{"formula": "the aqueous cleavage of the Si-C bond of Si(OH)3-CH2SiH3 (a cluster model of SiC or SiCO) by OH⁻", "case": "6 further explicit waters, etchant at 1 mol/L, associative path", "xc": "ωB97M-V/SMD//B3LYP-D4", "remark": "this method missed its lab check; B3LYP-D4 and ωB97M-V disagree, so the saddle may be misplaced", "maximum Gibbs energy rise from the reactants or any minimum to a later transition state at 25 °C [kJ mol⁻¹]": 110.6, "log10 of the Eyring rate constant per bond (s⁻¹) at 25 °C and 1 M etchant": -6.6, "log10 of the bimolecular Eyring rate constant per bond (L mol⁻¹ s⁻¹, 25 °C, dilute limit)": -3.3}
{"formula": "aqueous cleavage of the Ge-Ge bond of GeH2(GeH3)-GeH3 (a cluster model of germanium) by HO2⁻ (keeping its O-O bond)", "case": "3 further explicit waters, etchant at 1 mol/L, an alternative to the lowest path found, associative path", "xc": "r²SCAN-D4/SMD//B3LYP-D4", "remark": "this method missed its lab check; rough, as a constrained structure stands in for a saddle; ωB97M-V's barriers for Ge and SiGe are far above those from measured etch rates", "maximum Gibbs energy rise from the reactants or any minimum to a later transition state at 25 °C [kJ mol⁻¹]": 104.0}
{"formula": "aqueous Si(OH)₃-C(SiH₃)₃ + H₃O⁺ acid hydrolysis reaction (Si–C cleavage, cluster model of SiC or SiCO)", "case": "3 further explicit waters, etchant at 1 mol/L, associative path", "xc": "PBE0-D3(BJ)/SMD//B3LYP-D4", "remark": "this method missed its lab check; probably too high, as the hydronium must stay beside the bond", "maximum Gibbs energy rise from the reactants or any minimum to a later transition state at 25 °C [kJ mol⁻¹]": 169.0, "log10 of the Eyring rate constant per bond (s⁻¹) at 25 °C and 1 M etchant": -16.8}
{"formula": "Si–H bond-breaking reaction of Si(GeH₃)F₂–H, a cluster model for SiGe, with OH⁻(aq)", "case": "3 further explicit waters, etchant at 1 mol/L, associative path", "xc": "PBE0-D3(BJ)/SMD//B3LYP-D4", "remark": "this method missed its lab check; another path, with a much lower barrier, may be taken instead", "maximum Gibbs energy rise from the reactants or any minimum to a later transition state at 25 °C [kJ mol⁻¹]": 67.0, "log10 of the Eyring rate constant per bond (s⁻¹) at 25 °C and 1 M etchant": 1.0}
{"formula": "Si-C bond-breaking step in wet etching of low-k SiCOH (modeled by the Si(OH)₃-CH₃ cluster) by H₃PO₄ in water", "case": "3 further explicit waters, etchant at 1 mol/L, dissociative path", "xc": "ωB97M-V/C-PCM//B3LYP-D4", "remark": "this method missed its lab check", "maximum Gibbs energy rise from the reactants or any minimum to a later transition state at 25 °C [kJ mol⁻¹]": 172.9, "log10 of the Eyring rate constant per bond (s⁻¹) at 25 °C and 1 M etchant": -17.5}
{"formula": "hydrolysis of the Ge-Ge bond in Ge(OH)₃-GeH₃ (a cluster model of germanium) in aqueous solution", "case": "3 further explicit waters, in pure water, an alternative to the lowest path found, direct path with no adduct", "xc": "r²SCAN-D4/SMD//B3LYP-D4", "remark": "this method missed its lab check; ωB97M-V's barriers for Ge and SiGe are far above those from measured etch rates", "maximum Gibbs energy rise from the reactants or any minimum to a later transition state at 25 °C [kJ mol⁻¹]": 142.0}
{"formula": "aqueous SiH₂(NH₂)-NHSiH₃ + H₃O⁺ reaction (acid hydrolysis of the Si–N bond, cluster model of hydrogen-rich nitride or polysilazane)", "case": "3 further explicit waters, etchant at 1 mol/L, associative path", "xc": "r²SCAN-D4/SMD//B3LYP-D4", "remark": "this method missed its lab check; probably overstates the barrier, as another protonated group would leave first; rough, as its top isn't a saddle; ωB97M-V's Si-N barriers are far below those from measured etch rates", "maximum Gibbs energy rise from the reactants or any minimum to a later transition state at 25 °C [kJ mol⁻¹]": 25.7, "log10 of the Eyring rate constant per bond (s⁻¹) at 25 °C and 1 M etchant": 8.3}
{"formula": "HBr-induced splitting of Ti(OH)₃-OTi(OH)₃ (TiO₂ model cluster) at its Ti–O bond under aqueous conditions", "case": "3 further explicit waters, etchant at 1 mol/L, its parts already together, a path on which the metal first binds the new group", "xc": "LC-ωPBE-D3(BJ)/SMD//B3LYP-D4", "remark": "this method missed its lab check; the metal has fewer neighbors than in many solids, so may react far more easily than its film; the metal may hold too few waters; ωB97M-V's barriers on metals are below measured ones; forms with a further bridge, which can be much lower, were left out", "maximum Gibbs energy rise from the reactants or any minimum to a later transition state at 25 °C [kJ mol⁻¹]": 51.5, "log10 of the Eyring rate constant per bond (s⁻¹) at 25 °C and 1 M preassociated etchant": 3.8}
{"formula": "the aqueous cleavage of the Ge-Si bond of GeHF2-SiH3 (a cluster model of SiGe) by F⁻", "case": "3 further explicit waters, etchant at 1 mol/L, associative path", "xc": "PBE0-D3(BJ)/SMD//B3LYP-D4", "remark": "this method missed its lab check; B3LYP-D4 and ωB97M-V disagree, so the saddle may be misplaced; ωB97M-V's barriers for Ge and SiGe are far above those from measured etch rates", "maximum Gibbs energy rise from the reactants or any minimum to a later transition state at 25 °C [kJ mol⁻¹]": 148.8, "log10 of the Eyring rate constant per bond (s⁻¹) at 25 °C and 1 M etchant": -13.3}
{"formula": "aqueous cleavage of the Si-H bond of Si(OSiH3)3-H (a cluster model of silicon's native oxide) by two HF", "case": "3 further explicit waters, etchant at 1 mol/L, its parts already together, associative path", "xc": "ωB97M-V/C-PCM//B3LYP-D4", "remark": "this method missed its lab check", "maximum Gibbs energy rise from the reactants or any minimum to a later transition state at 25 °C [kJ mol⁻¹]": 105.8, "log10 of the Eyring rate constant per bond (s⁻¹) at 25 °C and 1 M preassociated etchant": -5.7}
{"formula": "aqueous Sn(OH)₃-OSn(OH)₃ + HF + H₃O⁺ reaction (Sn–O cleavage, SnO₂ cluster model)", "case": "3 further explicit waters, etchant at 1 mol/L, its parts already together, a path on which the metal first binds the new group", "xc": "r²SCAN-D4/SMD//B3LYP-D4", "remark": "this method missed its lab check; the metal has fewer neighbors than in many solids, so may react far more easily than its film; the metal may hold too few waters; ωB97M-V's barriers on metals are below measured ones; forms with a further bridge, which can be much lower, were left out", "maximum Gibbs energy rise from the reactants or any minimum to a later transition state at 25 °C [kJ mol⁻¹]": 44.6, "log10 of the Eyring rate constant per bond (s⁻¹) at 25 °C and 1 M preassociated etchant": 5.0}
{"formula": "HBr-induced splitting of MoO₂(OH)-OMoO₂OH (MoO₃ model cluster) at its Mo–O bond under aqueous conditions", "case": "3 further explicit waters, etchant at 1 mol/L, its parts already together, a path on which the metal first binds the new group", "xc": "ωB97M-V/C-PCM//B3LYP-D4", "remark": "this method missed its lab check; the vibrations don't confirm a saddle; the metal has fewer neighbors than in many solids, so may react far more easily than its film; the metal may hold too few waters; ωB97M-V's barriers on metals are below measured ones; forms with a further bridge, which can be much lower, were left out", "maximum Gibbs energy rise from the reactants or any minimum to a later transition state at 25 °C [kJ mol⁻¹]": 41.0, "log10 of the Eyring rate constant per bond (s⁻¹) at 25 °C and 1 M preassociated etchant": 5.6}
{"formula": "aqueous Si–N cleavage in a silicon nitride cluster model (ring Si(NH₂)₂NH(SiH₂NH)₂, site Si(NH₂)₂-NH, etchant H₃PO₄)", "case": "3 further explicit waters, etchant at 1 mol/L, associative path", "xc": "PBE0-D3(BJ)/SMD//B3LYP-D4", "remark": "this method missed its lab check; ωB97M-V's Si-N barriers are far below those from measured etch rates", "maximum Gibbs energy rise from the reactants or any minimum to a later transition state at 25 °C [kJ mol⁻¹]": 23.2, "log10 of the Eyring rate constant per bond (s⁻¹) at 25 °C and 1 M etchant": 8.7}
{"formula": "aqueous cleavage of the Si-Cl bond of Si(OSiH3)(OH)2-Cl (a cluster model of SiO2 with leftover Cl) by water (helped by HF)", "case": "3 further explicit waters, etchant at 1 mol/L, associative path", "xc": "DLPNO-CCSD(T)/CBS//B3LYP-D4 plus ωB97M-V/SMD solvation", "remark": "this method missed its lab check", "maximum Gibbs energy rise from the reactants or any minimum to a later transition state at 25 °C [kJ mol⁻¹]": 54.8, "log10 of the Eyring rate constant per bond (s⁻¹) at 25 °C and 1 M etchant": 3.2}
{"formula": "cleavage of the Si(OH)₂-Si backbond by OH⁻ in water on an edge of the H-capped Si10 cage model of Si(100)", "case": "3 further explicit waters, etchant at 1 mol/L, associative path", "xc": "PBE0-D3(BJ)/SMD//B3LYP-D4", "remark": "this method missed its lab check", "maximum Gibbs energy rise from the reactants or any minimum to a later transition state at 25 °C [kJ mol⁻¹]": 67.0, "log10 of the Eyring rate constant per bond (s⁻¹) at 25 °C and 1 M etchant": 1.1}
{"formula": "oxidation of the Si–Ge bond in SiGe (modeled by the cluster Si(GeH₃)(OH)₂-GeH₃) by H₂O₂ combined with HCl in aqueous solution", "case": "3 further explicit waters, etchant at 1 mol/L, its parts already together, multistep oxidation", "xc": "LC-ωPBE-D3(BJ)/SMD//B3LYP-D4", "remark": "this method missed its lab check; ωB97M-V's barriers for Ge and SiGe are far above those from measured etch rates", "maximum Gibbs energy rise from the reactants or any minimum to a later transition state at 25 °C [kJ mol⁻¹]": 109.9, "log10 of the Eyring rate constant per bond (s⁻¹) at 25 °C and 1 M preassociated etchant": -6.5}
{"formula": "the aqueous oxidation of the Ge-Si bond of Ge(OSiH3)3-SiH3 (a cluster model of SiGe under its native oxide) by HO2⁻", "case": "3 further explicit waters, etchant at 1 mol/L, an alternative to the lowest path found, multistep oxidation", "xc": "r²SCAN-D4/SMD//B3LYP-D4", "remark": "this method missed its lab check; rough, as a constrained structure stands in for a saddle; the vibrations don't confirm a saddle; ωB97M-V's barriers for Ge and SiGe are far above those from measured etch rates", "maximum Gibbs energy rise from the reactants or any minimum to a later transition state at 25 °C [kJ mol⁻¹]": 38.3}
{"formula": "HF₂⁻-induced splitting of GeCl₃-OGeH₃ (GeO₂ model cluster) at its Ge–O bond under aqueous conditions", "case": "3 further explicit waters, etchant at 1 mol/L, associative path", "xc": "r²SCAN-D4/SMD//B3LYP-D4", "remark": "this method missed its lab check; rough, as its top isn't a saddle", "maximum Gibbs energy rise from the reactants or any minimum to a later transition state at 25 °C [kJ mol⁻¹]": 40.5, "log10 of the Eyring rate constant per bond (s⁻¹) at 25 °C and 1 M etchant": 5.7}
{"formula": "aqueous cleavage of the Si-F bond of Si(OH)3-F by HO2⁻ (keeping its O-O bond)", "case": "3 further explicit waters, etchant at 1 mol/L, associative path", "xc": "PBE0-D3(BJ)/SMD//B3LYP-D4", "remark": "this method missed its lab check", "maximum Gibbs energy rise from the reactants or any minimum to a later transition state at 25 °C [kJ mol⁻¹]": 39.3, "log10 of the Eyring rate constant per bond (s⁻¹) at 25 °C and 1 M etchant": 5.9}
{"formula": "oxidation of the Si-Si bond in the silicon cluster model Si(SiH₃)(OH)₂-SiH₃ by H₂SO₅ in aqueous solution", "case": "3 further explicit waters, etchant at 1 mol/L, its parts already together, one-step oxidation", "xc": "r²SCAN-D4/SMD//B3LYP-D4", "remark": "this method missed its lab check; B3LYP-D4 and ωB97M-V disagree, so the saddle may be misplaced", "maximum Gibbs energy rise from the reactants or any minimum to a later transition state at 25 °C [kJ mol⁻¹]": 61.9, "log10 of the Eyring rate constant per bond (s⁻¹) at 25 °C and 1 M preassociated etchant": 2.0}
{"formula": "the aqueous cleavage of the Si-H bond of Si(OH)2F-H by OH⁻", "case": "3 further explicit waters, etchant at 1 mol/L, an alternative to the lowest path found, associative path", "xc": "ωB97M-V/SMD//B3LYP-D4", "remark": "this method missed its lab check", "maximum Gibbs energy rise from the reactants or any minimum to a later transition state at 25 °C [kJ mol⁻¹]": 60.2}
{"formula": "wet-etch step in which aqueous OH⁻ and N(CH₃)₄⁺ together break the Si-O bond of the SiO₂ model Si(OH)F₂-OSiH₃", "case": "3 further explicit waters, etchant at 1 mol/L, its parts already together, associative path", "xc": "ωB97M-V/C-PCM//B3LYP-D4", "remark": "this method missed its lab check", "maximum Gibbs energy rise from the reactants or any minimum to a later transition state at 25 °C [kJ mol⁻¹]": 59.4, "log10 of the Eyring rate constant per bond (s⁻¹) at 25 °C and 1 M preassociated etchant": 2.4}
{"formula": "the aqueous cleavage of the Si-N bond of SiF3-NH2 (a cluster model of silicon nitride) by HF2⁻", "case": "3 further explicit waters, etchant at 1 mol/L, a second alternative to the lowest path found, associative path", "xc": "r²SCAN-D4/SMD//B3LYP-D4", "remark": "this method missed its lab check; rough, as a constrained structure stands in for a saddle; ωB97M-V's Si-N barriers are far below those from measured etch rates", "maximum Gibbs energy rise from the reactants or any minimum to a later transition state at 25 °C [kJ mol⁻¹]": 60.5}
{"formula": "aqueous cleavage of the Si-H bond of Si(SiH3)(PH2)(OH)-H (a cluster model of silicon with phosphorus) by water", "case": "3 further explicit waters, in pure water, associative path", "xc": "ωB97M-V/SMD//B3LYP-D4", "remark": "this method missed its lab check", "maximum Gibbs energy rise from the reactants or any minimum to a later transition state at 25 °C [kJ mol⁻¹]": 101.5, "base-10 logarithm of the per-bond Eyring rate (s⁻¹) in neat water at 25 °C": -5.0}